Computed values

LAK on r2SCAN geometries run on reduced-density amorphous InGaZnO4 (ρ = 4.75 g cm⁻³), O atom (bonded to 1 In, 2 Ga and 1 Zn at 1.91 to 2.25 Å), sample 7, generated by quenching, no defect introduced (remark: such values missed their lab check; a learned potential made the glass) finished: NQCC C_Q for ¹⁷O = -3.24 MHz
RPBE run on a single Au adatom on TiN(111), with a full layer of NH in the places of the next N (remark: the same calculation in r2SCAN+rVV10 missed its lab check on barriers; an idealized termination) finished: hopping diffusion barrier E_hop along the lowest-barrier direction = 0.012 eV
ωB97M-V//ωB97X-D3(BJ) run on gas-phase dissociative electron attachment e⁻ + ZrF4(NMe3) → ZrF4⁻ + NMe3 (remark: not checked against measurements) finished: 0 K thermochemical threshold energy = 0.62 eV
PBEsol + transition-state theory with r2SCAN vibrations run on single Ta adatom on the Si-terminated (10-10) surface of C40-TaSi2, surface reconstructed within the as-cleaved cell, lowest-energy structure found (remark: the same calculation in r2SCAN missed its lab check on pure metals' adatoms; its lowest form is Ta on Si's site plus Si adatom; a lower path may exist; this form of the face wouldn't be stable in equilibrium) finished: log10 D_defect (cm²/s) at 300 °C, ⊥ [010] = -21.0, base-10 logarithm of the surface mass-transport coefficient δD in cm³ s⁻¹ across [010] at 100 °C, stoichiometric material = -59.9, base-10 logarithm of the surface mass-transport coefficient δD in cm³ s⁻¹ across [010] at 300 °C, stoichiometric material = -42.2, base-10 logarithm of the surface mass-transport coefficient δD in cm³ s⁻¹ across [010] at 400 °C, stoichiometric material = -37.3
r2SCAN+rVV10 run on Cu(111) (clean surface), reaction Hf(OiPr)4 → C12H27HfO4* + H* (by C-H scission; Hf(OiPr)4 = tetraisopropoxohafnium), lateral cell area: 1.48 nm² (remark: this method missed its lab check on barriers) finished: barrier height measured from the adsorbed state = 0.97 eV, ΔE‡ relative to the separated reactants = -1.02 eV
rev-vdW-DF2 run on decomposition of adsorbed NO to N and O adatoms on the Si-terminated (10-11) face of hexagonal-phase MoSi2 (remark: this method missed its lab check) finished: transition-state energy relative to the adsorbed reactant = 0.08 eV
transition-state theory on r2SCAN+rVV10 run on Mo(110) (clean surface), reaction GaCl3 → GaCl2* + Cl* at a full inhibitor layer of (dimethylamino)trimethylsilane (bound by SiMe3(NMe2) → SiC5H14N* + ½ H2; 2.0 per nm²), 1.54 nm² supercell, gas pressure 10 Pa (remark: not checked against measurements; a lower path may exist; from a constrained structure, not a true saddle; the inhibitors move aside, over an unknown barrier; the top may be a constrained point on the way into the layer; with estimated vibrations) finished: log10 of the pre-exponential factor for the reaction from the adsorbed state in s⁻¹ at 250 °C = 13.5, base-10 logarithm of the unimolecular rate constant from the adsorbed state in s⁻¹ at 250 °C = -5.4
r2SCAN on HSE06 geometries run on bixbyite In2O3 in Ia-3, Na replacing In, q = -1, S = 1/2, 6-fold coordinated In site with a mean O–In distance of 2.18 Å, approximate C1 symmetry (remark: this charge is never the stable one) finished: total indium spin population = -0.03 electrons, total sodium spin population = 0.00 electrons, total oxygen spin population = 1.03 electrons
PBEsol ΔSCF on HSE06 geometries run on HfO2 on Ga-terminated GaAs(001), O atom (bonded to 3 Hf at 2.04 to 2.14 Å; 6.1 Å into the amorphous HfO2 from the interface) in a stack (remark: atoms' shifts narrowly missed their lab check; one small model of the interface) finished: O 1s core-level shift with respect to the mean binding energy in the a-HfO2 interior = 0.28 eV, initial-state shift ΔEB of the O 1s level relative to its mean in the interior of the amorphous HfO2 = 0.27 eV, ΔBE(O 1s) from final-state screening (vs. a-HfO2 interior average) = 0.01 eV
PBE0-D3(BJ)//ωB97X-D3(BJ) run on gas-phase ion-pair formation e⁻ + Hf(NH2)(NMe2) → Hf(NMe2)⁺ + NH2⁻ + e⁻ (remark: not checked against measurements) finished: 0 K thermochemical threshold energy = 9.69 eV
binary-encounter-Bethe (BEB) theory on Hartree-Fock orbitals with an ωB97M-V threshold run on gaseous SnH2Br, name: bromodihydridotin (remark: not checked against measurements) finished: peak total electron-impact ionisation cross-section = 9.13 Å², E(σ_max) for electron-impact ionization = 56 eV
PBEsol + dilute-defect thermodynamics with r2SCAN vibrations run on Pt2Al3 in P-3m1, interstitial Al, in an open site, not as a dumbbell, lowest such form found (remark: not checked against measurements) finished: log10 ceq (per lattice site) at 400 °C, stoichiometric composition = -8.6, log10 ceq (per lattice site) at 400 °C, Al-rich by 0.2 at.% = -4.8, log10 ceq (per lattice site) at 400 °C, Pt-rich by 0.2 at.% = -12.8
scalar-relativistic r2SCAN run on isolated neutral Al–Ru atom pair, lowest-energy state found, μ > 0 for Ru(δ+) polarity finished: dipole moment at R = 0.2 Å = 0.22 D, dipole moment at R = 0.25 Å = -0.57 D, dipole moment at R = 0.3 Å = -1.23 D, dipole moment at R = 0.35 Å = -1.82 D, dipole moment at R = 0.4 Å = -1.59 D, dipole moment at R = 0.45 Å = 1.28 D
r2SCAN+rVV10 run on pyridine/Al(111), clean surface, undissociated, 0.91 molecules/nm² (remark: some Bader basins are ill defined) finished: Q_Bader(adsorbate), net = -0.16 e
rev-vdW-DF2 run on CoH(PF3)4(a) → CoH(PF3)3(a) + PF3(a) at the Si-terminated CoSi2(111) surface finished: d(Co–P) at the transition state for the bond being cleaved = 3.57 Å, ν‡ (magnitude of the imaginary frequency, fixed slab) = 36 cm-1, net Bader charge of the adsorbate at the transition state = -0.35 e, ΔZPE‡ (forward) = -0.09 eV
HSE06 hybrid DFT run on interstitial atom of Ni sitting inside the free-standing GaSe monolayer (remark: a hybrid suits the metal reservoir poorly; not checked against measurements) finished: neutral-state formation energy with face-centred cubic nickel as the reference phase = 0.75 eV
PBE0-D3(BJ)/SMD//B3LYP-D4 with no outer waters run on the aqueous equilibrium [MoOF2(OH)2]⁻ + HF ⇌ [MoOF3(OH)(H2O)]⁻ (remark: not checked against measurements, and ωB97M-V/SMD's mean absolute error on binding constants is 8.1 log units) finished: log10 equilibrium constant (25 °C) = 4.7
r2SCAN+rVV10 run on hydrogenated amorphous carbon (a-C:H) with 36% H (modelled as C96H54), one CO2 molecule, at one cell's bottleneck, in a ring of 17 C atoms, centred 1.46 Å from the nearest atom of the undisturbed glass, closest contact O to H 1.98 Å, at the transition state (remark: the glass is a bond-switching model; for the intact gas, which may also react with the glass) finished: rigid-host harmonic ω_max of the guest = 2390 cm-1, 2nd largest harmonic wavenumber of the guest species with the host immobilized = 1340 cm-1, rigid-host harmonic frequency ω of guest mode 3 (in descending order of frequency) = 580 cm-1, harmonic wavenumber ν̃ of the 4th highest guest mode in a rigid glass matrix = 530 cm-1, harmonic wavenumber ν̃ of the 5th highest guest mode in a rigid glass matrix = 330 cm-1, harmonic wavenumber ν̃ of the 6th highest guest mode in a rigid glass matrix = 230 cm-1
HISS run on N occupying the oxygen site in amorphous 5:1:6 In-Ga-Zn oxide, first shell of the O site before the defect is introduced: Ga at 1.84 Å, In at 2.06 and 2.16 Å (remark: a learned potential made the glass; not checked against measurements, and a related check on crystals missed; one site in one model) finished: incorporation energy of ½N2 into the O vacancy (initial charge 0, final charge -1, Fermi energy at the CBM, negative if exothermic) = 0.64 eV, incorporation energy of ½N2 into the O vacancy (initial charge +2, final charge -1, Fermi energy at the CBM, negative if exothermic) = -0.83 eV
r2SCAN+rVV10//rev-vdW-DF2 run on the reaction CH3CHC* → CH2CHC* + H* on Al-terminated Al3Ta(110) (remark: the same calculation in rev-vdW-DF2 missed its lab check) finished: transition-state energy relative to the adsorbed reactant = 1.55 eV
ωB97M-V//ωB97X-D3(BJ) run on gas-phase dissociation SnH2Me2 → SnH2Me + CH3 (remark: not checked against measurements) finished: bond dissociation energy at 0 K = 2.95 eV
scalar-relativistic r2SCAN run on an isolated pair of neutral Cu and Rb atoms, lowest electronic state found, relative to the separate atoms (remark: not checked against measurements) finished: pair interaction energy at an interatomic distance of 0.6 Å = 967.3 eV, pair interaction energy at an interatomic distance of 0.7 Å = 547.9 eV, pair interaction energy at an interatomic distance of 0.8 Å = 308.5 eV, pair interaction energy at an interatomic distance of 0.9 Å = 181.9 eV, pair interaction energy at an interatomic distance of 1 Å = 111.7 eV, pair interaction energy at an interatomic distance of 1.1 Å = 70.42 eV
r2SCAN meta-GGA run on beta-Si3N4, Fe at an interstitial site, total magnetic moment 2 μB for q = 0 and 3 μB for q = -1, metastable configuration at q = 0 (remark: a lower electronic state was found; such energies were too low in their lab check) finished: classical (Franck-Condon) emission energy for radiative electron capture at charge 0 = 2.03 eV, vertical excitation energy from the defect level to the CBM, initial charge state -1 = 3.72 eV, classical (Franck-Condon) emission energy for radiative hole capture at charge -1 = 1.27 eV, vertical valence-band-to-defect transition energy, initial charge 0 = 2.95 eV
HISS run on trivalent silicon defect bonded to three Si atoms near the interface of HfO2/SiO2 on Si(001), 0.6 Å into the Si from interface 4, the lower (001) face of Si against SiO2, total charge 0, reaction: Si• + HF → Si-F + H (remark: one path at one site in one model; the released atom ends up bonded, not free; the reactants have a lower arrangement; not checked against measurements) finished: formation energy of the initial state from the neutral dangling bond and gas-phase HF = -0.09 eV
transition-state theory on r2SCAN+rVV10 run on bare W(110), pentakis(dimethylamido)tantalum adsorbed on a full inhibitor layer of aniline (bound by aniline → C6H6N* + ½ H2; 2.0 per nm²), less one molecule per cell,, 1.48 nm² cell, gas at 10 Pa (remark: not checked against measurements; with estimated vibrations) finished: log10 of the equilibrium fractional coverage by the intact molecule at 250 °C, ignoring reactions = -4.6
scalar-relativistic LDA run on isolated neutral N–Rb atom pair, lowest-lying state found, central collision (b = 0), energy in the centre-of-mass frame (remark: not checked against measurements) finished: closest-approach distance at 1000 eV = 0.4072 Å, closest-approach distance at 3000 eV = 0.2597 Å
rev-vdW-DF2//r2SCAN+rVV10 run on disordered RuO2 layer on Ru(0001), with 3.8 OH per nm² (a model of ruthenium's native oxide), reaction MoOF4 → MoOF3* + F*, lateral cell area: 1.57 nm² (remark: r2SCAN+rVV10 missed its lab check on barriers; a structure isn't fully relaxed; its electronic state is in doubt; one patch of a glass that a learned potential made) finished: ΔE‡ relative to the separated reactants = -0.71 eV
r2SCAN meta-GGA run on interstitial H in amorphous In-Ga oxide (In:Ga = 1:1), 180-atom sample no. 6 (remark: a learned potential made the glass; not checked against measurements; the RPA puts such levels lower in energy) finished: (+1/-1) CTL below the CBM (minimum-energy site for each charge, hydridic H only at -1) = -1.13 eV, (+1/-1) charge transition level below the conduction band minimum, between the most stable site of each charge state = -0.87 eV
rev-vdW-DF2 run on Ni(CH3CH(CH2)NC(CH3)NCH(CH3)CH3) adsorbed on Al/Ni-terminated NiAl(110) finished: shortest bond from adsorbate Ni to surface Ni = 2.27 Å, d(Ni_ads–Al_surf), shortest = 2.35 Å, d(C_ads–Al_surf), shortest = 2.11 Å, d(C_ads–Ni_surf), shortest = 2.25 Å, d(N_ads–Al_surf), shortest = 1.95 Å, largest C-C bond length inside the adsorbate = 1.54 Å
r2SCAN+rVV10 run on tetragonal (P42/nmc) ZrO2 with Gd on 6.25% of the cation sites and compensating vacancies on 1.56% of the O sites, clamped to the polar phase's (111) plane at -1% biaxial strain, in its own lowest orientation, one quasi-random Zr30Gd2O63 cell (remark: this method missed its lab check) finished: relative energy (polar Pca2_1 film = 0) = -4.1 meV per formula unit
r2SCAN+rVV10//rev-vdW-DF2 run on cyclo-[C(C(C)(CH3))CHCC(C)CHCH] on Ru(10-11) (remark: the same calculation in rev-vdW-DF2 missed its lab check) finished: formation energy referenced to gas-phase CH4 and H2 = 9.62 eV
ωB97M-V//r2SCAN+rVV10 run on SiCl4 adsorption complex on OH-covered amorphous HfO2, with 6.7 OH groups/nm², undissociated, 0.84 molecules/nm² (remark: not checked against measurements; one small patch, and a learned potential made the glass; at best metastable, as a reacted form is lower in r2SCAN+rVV10) finished: ΔE_ads (negative means binding) = -1.53 eV